First-principles data

Ta4NbMo7 in I4/mmm by SevenNet-0 (machine-learned potential) => bulk modulus 228 GPa
Al2CS in I-42d by PET-OMat-S+D3(BJ) (machine-learned potential) => bulk modulus 118 GPa
NiYSe in Amm2 by DFT-PBEsol => bulk modulus 116 GPa
Ti3WAl2 in P-3m1 by PET-MAD-S 1.6 (machine-learned potential) => bulk modulus 139 GPa
Ga4InSb5 in Imm2 by DFT-PBEsol => bulk modulus 49 GPa
PdGa2 in Fm-3m by DFT (r2SCAN) => bulk modulus 111 GPa
MgZnSe2 in P3m1 by PET-MAD-S 1.6 (machine-learned potential) => bulk modulus 53 GPa
InGa5As3Sb3 in P3m1 by N12 => bulk modulus 55 GPa
ZrNbSi2 in P2_1/m by PET-OMat-S (machine-learned potential) => bulk modulus 160 GPa
InAl4SbP4 in Cm by SevenNet-l3i5 (machine-learned potential) => bulk modulus 65 GPa
BaSrCa2O2Te2 in P3m1 by MACE-MPA-0 (machine-learned potential) => bulk modulus 35 GPa
NbFeAs in F-43m by PET-OMat-S+D3(BJ) (machine-learned potential) => bulk modulus 205 GPa
SrLaAu2P2 in P-3m1 by PET-OMAD-S (machine-learned potential) => bulk modulus 78 GPa
Li4CuNBr2 in Immm by MACE-MPA-0+D3(BJ) (machine-learned potential) => bulk modulus 36 GPa
TlMgZnBO3Br2 in R3 by DFT-PBEsol => bulk modulus 36 GPa
Y3In3ZrTe8 in R-3m by PET-OMAD-S (machine-learned potential) => bulk modulus 27 GPa
Mg3ZnGa2Al3 in P-62m by SevenNet-0 (machine-learned potential) => bulk modulus 60 GPa
RuCuBi2O6 in R3 by DFT-PBEsol (remark: not the ground state) => bulk modulus 72 GPa
CaLaAuCu in F-43m by MACE-MPA-0 (machine-learned potential) => bulk modulus 50 GPa
Cu2AlBSe4 in I-4 by SevenNet-l3i5+D3(BJ) (machine-learned potential) => bulk modulus 73 GPa
V3Mo3Al2C4 in P-3m1 by DFT-PBEsol => bulk modulus 217 GPa
K2NaI2Br in Immm by vdW-DF => bulk modulus 16 GPa
Ni4Ag in R-3m by EAM (force field) => bulk modulus 125 GPa
Mg3Zn2 in P-3m1 by DFT-PBEsol => bulk modulus 49 GPa
α-magnesium hydride, at 1.5 GPa by DFT-PBEsol => bulk modulus 57 GPa; vs experimental value: MgH2 (TiO2 type, P42/mnm) at ambient pressure: bulk modulus 45 GPa
Mg2LiTlSe4 in Cm by DFT-PBEsol => bulk modulus 38 GPa
Hf2MoCu in P4/mmm by DFT-PBEsol => bulk modulus 148 GPa
LiScNiSi in F-43m by Hartree-Fock => bulk modulus 96 GPa
In3Al2As2Bi3 in Imm2 by PET-OMAD-S+D3(BJ) (machine-learned potential) => bulk modulus 48 GPa
Hf2TaSi6 in C222 by DFT-PBEsol => bulk modulus 164 GPa
hcp metallic lead, started as C2/m by PET-OMAD-S (machine-learned potential) => bulk modulus 40 GPa; vs experimental value: bulk modulus 46.63 GPa (hcp, high-pressure phase, extrapolated to zero pressure, diamond anvil XRD)
Zr3TiPb2O4 in Amm2 by MACE-MPA-0 (machine-learned potential) => bulk modulus 93 GPa